Simulation summary

crystal & system & theory & remark & combined adsorption energy of the two reactant molecules before reaction (negative = exothermic) [eV] & energy of reaction between the separated reactants and the separated products [eV] & most favorable ΔEr among the sites examined, with reactants and products both at infinite separation [eV] & E(adsorbed products) − E(separated reactants) [eV] \\
\hline
hydroxylated α-quartz SiO₂(0001) with 9.7 geminal silanols per nm² & etch step (*O)2Si(OH)2 + HF(g) + H2O(g) → (*O)SiF(OH)2 + *OH + H2O(g) (HF breaking the Si-O back bond, with H2O as the proton's relay), 1.44 nm² supercell & rev-vdW-DF2//r²SCAN+rVV10 & not checked against measurements & -1.00 & 0.59 & -0.18 & 0.00 \\